First-principles data

Sr$_2$ZrWO$_6$ (space group P$\bar{1}$, no. 2); r2SCAN+U; formation enthalpy: -3.14 eV atom⁻¹
PtAg$_{15}$ (space group P$\bar{6}$m2, no. 187); DFT (r2SCAN); formation enthalpy: -0.01 eV atom⁻¹
Sr$_3$LaCu$_2$O$_8$ (space group Amm2, no. 38); DFT (r2SCAN); formation enthalpy: -2.27 eV atom⁻¹
AlSCl (space group Pca2$_1$, no. 29); r2SCAN+rVV10; formation enthalpy: -1.51 eV atom⁻¹
TlPbCrCl6 (space group P312); r2SCAN+U+rVV10; formation enthalpy: -1.30 eV atom⁻¹
Rb$_4$MnS$_4$ (space group P4$_2$/nmc, no. 137); r2SCAN+rVV10; formation enthalpy: -1.18 eV atom⁻¹
AcUPO$_2$ (space group Cmcm, no. 63); DFT (r2SCAN); formation enthalpy: -2.95 eV atom⁻¹
CsCoPO$_4$ (space group P2$_1$/c, no. 14); r2SCAN+U; formation enthalpy: -2.27 eV atom⁻¹
Sr$_2$Ca$_6$Ir (space group Fm$\bar{3}$m, no. 225); DFT (r2SCAN); formation enthalpy: -0.14 eV atom⁻¹
TlHg2UCl6 (space group No. 225); r2SCAN+U; formation enthalpy: -1.30 eV atom⁻¹
SrPd$_{12}$ (space group I4/mmm, no. 139); DFT (r2SCAN); formation enthalpy: -0.13 eV atom⁻¹
Ba$_2$Ag$_2$CuZnF$_{14}$ (space group C2/c, no. 15); DFT (r2SCAN); formation enthalpy: -2.41 eV atom⁻¹